Simulation summary

[the study of doping limits (r2SCAN+rVV10, against HSE06's band edges)] yttrium sesquitelluride (Y₂Te₃) (space group #206): p-type doping limit above the VBM = 0.05 eV, E_CBM − E_pin for n-type doping = -0.04 eV
[the study of doping limits (r2SCAN+rVV10, against HSE06's band edges)] CsNdSe₂ (space group #194): p-type doping limit above the VBM = -0.18 eV, E_CBM − E_pin for n-type doping = -1.05 eV, higher of the two doping limits, each measured into the gap from its band edge = -0.18 eV
[the study of doping limits (r2SCAN+rVV10, against HSE06's band edges)] ZnIn₂SnN₄ (space group #121): p-type doping limit above the VBM = 1.38 eV, E_CBM − E_pin for n-type doping = -1.15 eV
[the study of doping limits (r2SCAN, against HSE06's band edges)] AlSiCN (space group #156): p-type doping limit above the VBM = 0.70 eV, E_CBM − E_pin for n-type doping = 0.73 eV
[the study of doping limits (r2SCAN+rVV10, against HSE06's band edges)] Nd₂Se₂S (space group #62): p-type doping limit above the VBM = 0.11 eV, E_CBM − E_pin for n-type doping = -1.57 eV
[the study of doping limits (r2SCAN, against HSE06's band edges)] B₃AsP₂ (space group #9): p-type doping limit above the VBM = -0.87 eV
[the study of doping limits (r2SCAN, against HSE06's band edges)] KNdTe₂ (space group #166): p-type doping limit above the VBM = -0.04 eV, E_CBM − E_pin for n-type doping = -0.61 eV
[the study of doping limits (r2SCAN, against HSE06's band edges)] Cd₃In₃As₂PSe₃ (space group #156): p-type doping limit above the VBM = 0.29 eV, E_CBM − E_pin for n-type doping = -0.69 eV
[the study of doping limits (r2SCAN, against HSE06's band edges)] CdIn₂GeN₄ (space group #82): p-type doping limit above the VBM = 2.18 eV, E_CBM − E_pin for n-type doping = -1.67 eV
[the study of doping limits (r2SCAN+rVV10, against HSE06's band edges)] ordered BSe₀.₅S₀.₅ (space group #11): p-type doping limit above the VBM = -1.75 eV, E_CBM − E_pin for n-type doping = 0.29 eV
[the study of doping limits (r2SCAN+rVV10, against HSE06's band edges)] K3InSb2 (space group P21/c): p-type doping limit above the VBM = -0.08 eV, E_CBM − E_pin for n-type doping = -0.14 eV
[the study of doping limits (r2SCAN, against HSE06's band edges)] NdZnAsO (space group R-3m): p-type doping limit above the VBM = -0.97 eV, E_CBM − E_pin for n-type doping = 0.59 eV